With r2SCAN+rVV10, we obtain for the band of the O-H stretch of hydrogen-bonded OH bonded to Si (one mode per cell) at the reacting site after the step O-HfCl3* + iPrOH → O-HfCl2(OiPr)* + HCl (earlier: HfCl4 binds at O-H and loses Cl as HCl) on α-cristobalite SiO2(101) with 4.9 single silanols per nm² (1.6 nm² cell) (remark: such values missed their lab check in r2SCAN+rVV10; the product may have lower forms; rough for a hydrogen-bonded group) an anharmonic vibrational frequency in the Morse approximation of 3337 cm-1.